Simulation summary

According to rev-vdW-DF2, MoCl4(ads) on O-precovered Mo(321) with an O areal density of 10.8 × 10^14 cm⁻² (1.11 nm² cell) (remark: this method missed its lab check on clean surfaces; the layer rearranges into a higher form than its reference, and a lower one may exist; it may split as it lands; an adsorbed state may be short-lived) has a change in adsorption energy from the clean surface (positive if weaker) of 2.40 eV. According to HSE06 on r²SCAN geometries, Al-site Y at a c-type TSD in AlN (space group P63mc, No. 186) (Burgers vector [0001], line along [0001], lowest core structure found, one defect per 10.0 Å of line) (remark: not checked against measurements) has a most stable charge state (at the core, Fermi level at mid-gap) of 0.00 e, a most stable charge state (in the bulk, Fermi level at mid-gap) of 0.00 e, a transition level above the bulk valence band (0/-1, at the core) of 3.48 eV and a transition level above the bulk valence band (-1/-2, at the core) of 3.87 eV. According to PBEsol on r²SCAN geometries, the recoil ejection of Al from the surface of initially bare Al(110), then modified (added O: 8.9 per nm²) (kick along the outward normal to the Al atom, which has 2 Al-Al and 4 Al-O bonds to the surface and lies 0.49 Å below the highest atom, 0.90 nm² cell at 0 K) (remark: the same calculation in r2SCAN missed its lab check on differences between elements' cohesive energies) has a frozen-atom removal energy (to take neutral Al far away with every atom frozen) of 12.85 eV. According to harmonic transition-state theory on optB88-vdW//rev-vdW-DF2, the reaction SiBr(CH3)2* → Si(CH3)2* + Br* on W(110) (remark: the same calculation in rev-vdW-DF2 missed its lab check on barriers) has a log10 of the forward rate constant in s⁻¹ (200 °C) of 11.4, a log10 of the forward rate constant in s⁻¹ (300 °C) of 11.5, a log10 of the forward rate constant in s⁻¹ (400 °C) of 11.6 and a log10 of the backward rate constant in s⁻¹ (300 °C, per site at unit coverages) of -11.8. At the HISS level, 2 added F at a regular Ge-Ge bond near the GeO2/Ge(001) interface (1.1 Å into the Ge from interface 1) (remark: one site in one model; not checked against measurements) shows a passivation reaction energy (negative if exothermic) exchanging atoms with F2 molecules (Fermi level at mid-gap of Ge) of -6.49 eV and a passivation reaction energy (negative if exothermic) from 2 HF, releasing H2 (Fermi level at mid-gap of Ge) of -0.41 eV. According to r²SCAN with half a core hole, an O atom (neighbours Zn at 2.05 Å (which has 5 O), In at 2.13 Å (6 O), In at 2.15 Å (6 O), In at 2.17 Å (6 O)) in a-In-Zn-O (cation ratio In:Zn = 2:1) (defect-free, quenched sample 3, 1 eV broadening, energy scale calibrated to ZnO's measured peak) (remark: not checked against measurements; a learned potential made the glass) has a peak cross-section of the O K-edge absorption (1st of 3 peaks) of 0.87 Mb, a peak cross-section of the O K-edge absorption (2nd of 3 peaks) of 0.88 Mb and a peak cross-section of the O K-edge absorption (3rd of 3 peaks) of 1.03 Mb. At the RPBE on rescaled PBEsol geometries level, the step running along the [011] direction on the (100) facet of Ni (space group Fm-3m, No. 225) (unreconstructed, one layer high) (remark: the same calculation in r2SCAN+rVV10 missed its lab check) shows a step formation energy per length (extrapolated to an isolated step from terraces 3.7 to 13.5 Å wide) of 63.2 meV/Å. At the r²SCAN+rVV10 level, a t-ZrO2 (101) slab in vacuum (P42/nmc, 6 cation layers) (indexed on a 3.6 × 3.6 × 5.2 Å cell, bare, doped with 1 Hf for Zr per 45 Å² cell, dopants in the second cation layer) (remark: this method missed its lab check) shows a segregation energy from the film's middle (negative if favorable) of -0.007 eV per Hf. According to ωB97M-V/SMD//B3LYP-D4, the aqueous cleavage of the Si-O bond of Si(OSiH3)(OH)2-OSiH3 (a cluster model of SiO2) by OH⁻ (6 further explicit waters, etchant at 1 mol/L, associative path) (remark: this method missed its lab check) has a gas-phase electronic part of the Gibbs energy barrier at 25 °C of 52.3 kJ/mol, a continuum solvation part of the Gibbs energy barrier at 25 °C of 4.6 kJ/mol, a zero-point part of the Gibbs energy barrier at 25 °C of 0.9 kJ/mol, a thermal enthalpy part of the Gibbs energy barrier at 25 °C of -5.1 kJ/mol and an entropic (-TΔS) part of the Gibbs energy barrier at 25 °C of 13.2 kJ/mol. According to RPBE, Pd diffusion along the coincidence interface of Cu(111) with N-terminated TiN(111) (matched at 4:3 surface cells, rotated by 30°, TiN strained by -2.4% and -2.4%) (remark: the same calculation in r2SCAN missed its lab check; an idealized interface) has a migration barrier of the pair of substitutional Pd and a vacancy on Cu sites (along [-101]) of 0.77 eV and a migration barrier of the pair of substitutional Pd and a vacancy on Cu sites (along [1-21]) of 0.77 eV. According to rev-vdW-DF2, NiH(tmeda)Cl adsorbed on Al-terminated NiAl(100) (tmeda: tetramethylethylenediamine) has a shortest bond from adsorbate Ni to surface Al of 2.36 Å, a shortest bond from adsorbate Ni to surface Ni of 2.75 Å, a shortest bond from adsorbate N to surface Al of 2.23 Å, a shortest bond from adsorbate Cl to surface Al of 2.27 Å, a shortest bond from adsorbate H to surface Al of 1.70 Å and a Ni-N bond length within the adsorbate of 2.12 Å. At the r²SCAN+rVV10 level, the reaction PHC(CH3)3* → PH2* + CH2C(CH3)2(g) (β-hydride elimination; the group's β H atom goes to the P atom that bore the alkyl) at the two atoms of one dimer (Si-PHC(CH3)3 and Si-H) on otherwise H-covered Si(001)-2×1 (2.36 nm² cell) (remark: a structure isn't fully relaxed) shows a zero-point correction to the activation barrier of -0.18 eV.